DFT results

- tetragonal SrRh₄As₃ in P4/mmm: r2SCAN Drude plasma energy ħΩ_p 3.67 eV, square root of the mean-square Fermi velocity 5.11 ×10⁵ m/s, figure of merit ρ0λ 19.0 ×10⁻¹⁶ Ω m², min. plasma freq. 3.12 eV, maximum plasma frequency 3.91 eV, ρ0λ along the best axis 16.1 ×10⁻¹⁶ Ω m²
- monoclinic AgCuCrF₆ in C2/c: HSE06 size of the largest magnetic moment inside any chromium atomic sphere 2.40 Bohr magnetons, size of the largest magnetic moment inside any copper atomic sphere 0.83 Bohr magnetons
- Hf5Zr in P-62m: r2SCAN ε″ (interband, 3 eV) 18, ε″ (interband, 5 eV) 6.5
- tetragonal PdSb₂O₄ in P4/ncc: r2SCAN reflectance at a wavelength of 450 nm 21 %, reflectance at a wavelength of 550 nm 21 %, reflectance at a wavelength of 633 nm 21 %, reflectance at a wavelength of 650 nm 21 %
- monoclinic C₁₄H₁₅ClN₂ in P2₁: r²SCAN + spin-orbit coupling spin splitting of the valence band 0.00 meV, conduction-band spin splitting Δc 0.00 meV
- orthorhombic Mg₆IrAu₅ in Cmmm: r2SCAN CIE 1976 lightness 90, a* value 0.00, yellowness (b*) 2, CIELAB chroma C* 2
- triclinic Mn₂SnV₃(PO₄)₆ in P1, 119Sn Mössbauer parameters: r2SCAN isomer shift at Sn nuclei (CaSnO₃ or SnO₂ standard) -0.23 mm/s, nuclear quadrupole splitting of Sn 0.09 mm/s, Vzz(Sn) -1.07 ×10²¹ V/m², ηQ(Sn) 0.61
- monoclinic Cr₂TiTe₄ in C2/m: r²SCAN+rVV10 C46 6.9 GPa